Q: What does r²SCAN give for Ni1 O3 P1 Sr2 Y1 (P4/nmm, No. 129)?
A: The net magnetization is 0.00 μ_B/atom.

Q: What does r²SCAN give for Bi1 Ca2 O6 V1 (Cmc2₁, No. 36)?
A: The net magnetization is 0.00 μ_B/atom.